Computed values

hydroxylated bixbyite Y₂O₃(111) surface with 3.1 bridging OH groups per nm², Ti atom (in C6H18N3Ti; bonded to 3 N, and to O of the surface) of the adsorbed product of the step O-H* + Ti(NMe2)4 → O-Ti(NMe2)3* + HNMe2, surface coverage 0.52 nm⁻²
functional: r²SCAN ΔSCF on r²SCAN+rVV10 geometries
remark: its lab check passed, but had no case like this; its calibration, in a metal, may not carry over; the product may have lower forms; less sure, as electrons probably drifted into a level that the hole pulls down; less sure for a transition metal in a compound
Ti 2p3/2 BE (vs. E_vac of the adsorbate-free surface, one-point calibration to experiment): 460.25 eV

bare tetragonal SrTiO3(001), TiO2-ended, ordered monolayer of the phosphonic acid C8H19O3P (R-PO(OH)2 → RPO3H* + H*, R = octyl, H* on a surface anion), packing density 2.2 molecules/nm², 2 per supercell
functional: r²SCAN+rVV10 on rev-vdW-DF2 geometries
remark: not checked against measurements
grafting energy per molecule from the vapour onto the ungrafted surface (favourable when negative): -3.87 eV

As₂Se₃ glass, one HF molecule, at the bottleneck in one periodic cell, closest contact 2.44 Å between H of the gas and Se of the glass, opening centred 2.54 Å from the nearest atom of the undisturbed structure
functional: r²SCAN on r²SCAN+rVV10 geometries
remark: not checked against measurements; a learned potential made the glass
activation energy for permeation, from the gas phase to the top of the easiest path through the glass: 0.20 eV
energy barrier for diffusion along the easiest path through the glass (highest point minus lowest-energy site): 0.63 eV

gaseous V(SiMe3)Cl2, name: dichloro(trimethylsilyl)vanadium
functional: ωB97M-V//ωB97X-D3(BJ)
remark: not checked against measurements
adiabatic electron affinity (AEA): 2.46 eV

stibnite Sb₂S₃ (space group Pnma), point defect W_Sb, substitutional on Wyckoff letter c (multiplicity 4), sulfur coordination number 5, mean neighbour distance 2.70 Å
functional: HSE
remark: a charge may not be stable
zero-phonon line energy E_ZPL for capture of an electron by the defect with charge +2: 0.93 eV

bixbyite In₂O₃ (space group Ia3̄), Al_In–N_O, charge +2, spin 1/2, on the In site with 6 O at a mean 2.19 Å, about C1 symmetry, nucleus: N with 1 O at 1.37 Å, 1 Al at 1.91 Å and 1 In at 2.53 Å, part of the defect and with the most spin
functional: r²SCAN on HSE06 geometries
e²Qq/h (¹⁴N): -6.02 MHz
spin density integrated over the atom's Voronoi cell: 0.703 electrons

dissociation of adsorbed CH₃CH₂CH₂CH₂ into adsorbed CH₃CH₂CH₂CH and H on the Co/Si-terminated CoSi₂(110) surface
functional: RPBE//rev-vdW-DF2
remark: not checked against measurements
ΔrE for separately adsorbed species: 0.15 eV

heavily Cd-doped InAlP₂ (P-4m2) with 6.25% substitution on the In sublattice (6.8×10²⁰ cm⁻³), ordered alloy, neutral dopants in a periodic supercell, undoped r2SCAN lattice parameters, without SOC
functional: LAK on r²SCAN geometries
remark: the same calculation in HSE06 missed its lab check
plasma effective mass of holes (undoped host, rigid bands, same carrier density): 0.700 m_0
unscreened plasma energy of the undoped host in the rigid-band approximation at the same hole concentration: 1.16 eV

beta-Ga2O3 (space group C2/m), Mn on Ga's site, charge -1, spin 5/2, on the Ga site with 6 O at a mean 2.00 Å, about Cs symmetry, nucleus: Ga with 4 O at 1.80 to 1.87 Å, 3.27 Å from the atom with the most spin, mean of 2 alike
functional: HSE
⁶⁹Ga nuclear quadrupole coupling eQV_zz/h: -19.8 MHz
quadrupolar asymmetry parameter ηQ: 0.61
spin density integrated over the atom's Voronoi cell: 0.004 electrons
integrated s spin density inside the atomic PAW sphere: 0.001 electrons
net p-electron spin within the atom's projector augmented-wave sphere: 0.002 electrons
Nd↑ − Nd↓ in the atom's PAW sphere: 0.001 electrons

amorphous gallium-zinc oxide (2:1 Ga:Zn), Ga atom (bonded to 4 O; 2.56 Å from the defect) at interstitial H (charge +1; as a hydroxyl; nearest metals Ga at 2.4 Å, Ga at 2.6 Å, Zn at 2.6 Å, Ga at 2.6 Å and Zn at 3.2 Å)
functional: r²SCAN
remark: not checked against measurements; a learned potential made the glass; without the cell's charged background, about 0.2 eV higher per unit of positive charge; with the core hole its sign may differ
Ga 1s binding energy shift in the initial-state approximation, relative to the Ga mean in the pristine film: -0.02 eV
initial-state ΔBE(Ga 1s) vs. the same atom without the defect: 0.34 eV

HfO₂ + 6.25 at.% Sr (cation basis), orthorhombic Pbca, antipolar, with 3.12% of O sites empty to balance the dopant charge, polar-phase (001) in-plane lattice, ε∥ = -2%, this phase in its lowest-energy epitaxial orientation, single quasirandom Hf₃₀Sr₂O₆₂ supercell
functional: r²SCAN+rVV10
V/N_cation: 33.26 Å³
mean in-plane stress (tensile positive): -2.6 GPa

zinc blende ZnO doped with Ga on 4.17% of cation sites, charge-compensated by cation vacancies on 2.08% of cation sites, zero stress, one Zn₄₅Ga₂O₄₈ special quasirandom structure (SQS)
functional: LDA
remark: not checked against measurements
energy referenced to the wurtzite polymorph: 14.3 meV per formula unit

HfO₂ (space group Pca2₁), Sc_Hf–Si_Hf, charge -2, spin 1/2, about C1 symmetry, nucleus: Hf with 7 O at 2.09 to 2.23 Å, 3.32 Å from the atom with the most spin
functional: PBEsol on HSE06 geometries
remark: the electron may be partly the host's own; the isotropic part lacks core polarization
isotropic hyperfine coupling constant of ¹⁷⁷Hf: 10.1 MHz
dipolar ¹⁷⁷Hf hyperfine coupling constant T (A∥ = a_iso + 2T): 0.73 MHz

the gas-phase dissociative electron attachment e⁻ + VO(OEt)3 → VO(OEt)2 + OEt⁻
functional: PBE0-D3(BJ)//ωB97X-D3(BJ)
remark: not checked against measurements
thermodynamic threshold energy at 0 K: 1.96 eV

monoclinic ZrO₂ (space group P2₁/c), C_O–Cl_O, defect charge +3, O site with CN = 3, host d(O–Zr) = 2.05–2.16 Å
functional: r²SCAN
Bader charge of one O atom 2.9 Å from the defect center (higher value of the 2 types at that distance): -1.23 e
Bader charge of one Zr atom 3.4 Å from the defect center: 2.64 e
Bader charge of one Zr atom 3.8 Å from the defect center: 2.62 e
Bader charge of one O atom 3.9 Å from the defect center: -1.34 e
Bader charge of one O atom 4.0 Å from the defect center: -1.35 e
Bader charge of one O atom 4.1 Å from the defect center: -1.29 e

Hf₀.₅Zr₀.₅O₂:Be (Pca2₁, 3.12% cation-site substitution, 1.56% of O sites vacant for charge balance), (001) thin film, in-plane biaxial strain +2%, one Zr₁₆Hf₁₅BeO₆₃ quasirandom supercell, homogeneous ferroelectric switching along the Pbcm path in which O²⁻ penetrates the cation planes
functional: HSE06 on r²SCAN+rVV10 geometries
calculated VBM–CBM gap (at the transition state): 4.9 eV

fluorine interstitial close to the amorphous Al₂O₃/amorphous InGaZn₄O₇ interface, charge-dependent bonding (+1: 1 Al + 1 Zn, -1: 2 Al), 0.1 Å within a-Al₂O₃ from interface 1
functional: HSE
remark: one site in one model; the defect moves or rebonds away from this site; this method missed its lab check
isotropic 17O hyperfine parameter at the most spin-polarized atom in charge state 0: -50.0 MHz

Si (space group Fd3̄m), interstitial La at the perfect 60° dislocation, Burgers vector 1/2⟨110⟩, line along ⟨110⟩, glide plane (111), core structure: glide set, with a 5/7 ring and its core atoms paired along the line, one defect per 15.4 Å of line
functional: HSE06 on r²SCAN geometries
remark: the same calculation in r2SCAN missed its lab check
binding energy to the dislocation in charge state +1 (positive = attractive): 4.17 eV

hydroxylated α-cristobalite SiO₂(101) (single silanols, 4.9 OH/nm²), band of the twist of CH2 bonded to C and N (one mode per cell) at the reacting site before the step O-Hf(NEtMe)(OH)2* + H2O → O-Hf(OH)3* + HNEtMe (earlier: Hf(NEtMe)4 binds at O-H and loses NEtMe as HNEtMe, then H2O replaces the grafted group's NEtMe with OH, releasing HNEtMe (twice)), cell area 1.6 nm²
functional: rev-vdW-DF2
remark: such values missed their lab check in r2SCAN+rVV10
harmonic vibrational wavenumber ν̃: 1296 cm^-1

amorphous In-Ga-Zn oxide (In:Ga:Zn = 3:2:1), O atom (bonded to 1 Ga and 2 Zn; 3.01 Å from the defect) at interstitial H (charge -1; as H on metal; nearest metals Zn at 1.6 Å, In at 1.9 Å, In at 2.8 Å, Ga at 3.1 Å and In at 3.4 Å)
functional: HSE06 on r²SCAN geometries
remark: such values missed their lab check; a learned potential made the glass; usually not the lowest form at this charge; includes a lasting rearrangement of the glass
¹⁷O QCC (C_Q): 4.30 MHz

unsupported (0001) slab of corundum-type α-Al₂O₃ (space group R3̄c) containing 7 cation layers, indexed on a 4.8 × 4.8 × 13.0 Å cell, 2×2 cell, bare, doped with 2 N for O and 1 O vacancy per 78 Å² cell, dopants in the middle layers
functional: r²SCAN on r²SCAN+rVV10 geometries
remark: not checked against measurements
dissolution energy of N from NH₃ with formation of H₂O: 4.774 eV per N
vacuum-level step change abs(ΔE_vac(doped) − ΔE_vac(undoped)): 0.01 eV

N-decorated V_O near the interface of SiO₂ on the polar faces of 4H-polytype SiC, 0.7 Å from interface 2 on the amorphous SiO₂ side, C-face (0001̄) 4H-SiC/SiO₂ interface
functional: HSE
remark: one site in one model; this method missed its lab check
(+1/0) charge transition level above the VBM of 4H-SiC: 0.67 eV
(0/-1) charge transition level above the VBM of 4H-SiC: 2.06 eV

TaIr (space group Pmma), (100) single crystal, in-plane transport perpendicular to [010], fully diffuse surface scattering (p = 0)
functional: PBEsol + a Boltzmann size-effect model
remark: not checked against measurements; its bulk resistivity comes from a calculation that missed its lab check; the lattice has imaginary phonons at 295 K in one or more functionals
electrical resistivity at T = 295 K for a square cross-section interconnect line with 5 nm width: 39.1 micro-ohm cm
electrical resistivity at T = 295 K for a square cross-section interconnect line with 10 nm width: 32.3 micro-ohm cm
electrical resistivity at T = 295 K for a square cross-section interconnect line with 20 nm width: 29.0 micro-ohm cm

bare Cu(100), surface Cu atom (bonded to 8 Cu, and to 2 C of the adsorbate; 0.1 Å above the adsorbate-free surface's top heavy atom) beside intact adsorbed acetylacetone (enol), coverage 0.99 per nm²
functional: r²SCAN+rVV10
min. Cu-Cu bond distance: 2.48 Å
Cu-Cu bond length (max): 2.68 Å
shortest Cu–C_ads bond distance: 2.23 Å
d_max(Cu–C_ads): 2.37 Å

amorphous In-Ga-Zn-O (In:Ga:Zn = 2:3:1), O atom (bonded to 1 In and 2 Ga; 3.24 Å from the defect) at an O vacancy (charge 0; the missing O was bonded to 2 Ga and 1 Zn; nearest metals Ga at 1.6 Å, Ga at 1.7 Å, Zn at 2.7 Å, Ga at 3.4 Å and Zn at 3.5 Å)
functional: r²SCAN
remark: not checked against measurements; a learned potential made the glass; with the core hole its sign may differ
O 1s binding energy shift in the initial-state approximation, relative to the O mean in the pristine film: -0.37 eV
initial-state ΔBE(O 1s) vs. the same atom without the defect: -0.14 eV

As vacancy in the interface region of Al₂O₃ on As-terminated In₀.₅Ga₀.₅As(001), interface 1 (Al₂O₃ on the upper As-terminated (001) face of In₀.₅Ga₀.₅As), 3.8 Å into In₀.₅Ga₀.₅As, bonded to 2 Ga + 2 In
functional: HISS
remark: one site in one model; one charge is only metastable; includes a wider rearrangement of the stack; the same calculation in HSE06 missed its lab check
ε(+3/+1) − E_VBM, In₀.₅Ga₀.₅As: -0.13 eV
ε(+2/+1) − E_VBM, In₀.₅Ga₀.₅As: -0.51 eV

ScAl (space group Pm3̄m), point defect Be_Sc
functional: r²SCAN
remark: not checked against measurements; may not be converged with the cell's size
solution energy of Be relative to bulk Be and bulk Sc: 1.70 eV

amorphous indium-zinc oxide (1:5 In:Zn), O atom (bonded to 4 Zn at 1.90 to 2.10 Å), undefected host, quenched structure no. 6
functional: LAK on r²SCAN geometries
remark: such values missed their lab check; a learned potential made the glass
¹⁷O QCC (C_Q): -1.77 MHz

amorphous gallium-zinc oxide (5:1 Ga:Zn), O atom (of a hydroxyl; neighbours Ga at 1.89 Å (which has 4 O), Ga at 1.90 Å (4 O); H at 0.991 Å; 0.99 Å from the defect) at interstitial H (charge +1; as a hydroxyl; nearest metals Ga at 2.4 Å, Ga at 2.5 Å, Ga at 2.7 Å, Ga at 3.1 Å and Ga at 3.4 Å)
functional: LAK ΔSCF on r²SCAN geometries
remark: a learned potential made the glass; includes a lasting rearrangement of the glass; without the cell's charged background, about 0.2 eV higher per unit of positive charge
O 1s core-level shift (CLS) from the mean O binding energy in the pristine film: 1.99 eV

Ga dangling bond (backed by three N) with Si in place of the Ga near the interface of HfO2 on GaN(0001), 0.7 Å deep in GaN, interface 1, Ga-face (0001) GaN/HfO₂
functional: r²SCAN
remark: one site in one model; the same calculation in HSE06 missed its lab check
ε(+2/+1) − E_VBM, GaN: 1.32 eV
ε(+1/0) − E_VBM, GaN: 2.14 eV

Si–Ge oxidation by H₂O₂(aq) in SiGe modeled as the Si(GeH₃)(OH)₂-GeH₃ cluster, 6 more waters included explicitly, 1 mol dm⁻³ etchant, oxidation proceeds stepwise
functional: PBE0-D3(BJ)/SMD//B3LYP-D4
remark: this method missed its lab check; the change with temperature is unreliable; ωB97M-V's barriers for Ge and SiGe are far above those from measured etch rates
log10 of the per-bond transition state theory rate in s⁻¹ at 80 °C in 1 M etchant: 1.1

Ge(111), with one H on each top Ge atom, etch step (*Ge)GeH3 → *GeH + GeH2(g) (GeH2 leaving; once the site has reacted with 2 H2), 1.25 nm² cell
functional: r²SCAN+rVV10
remark: may include the relief of strain in an etched pit
product Ge-H bond length (new bond): 1.53 Å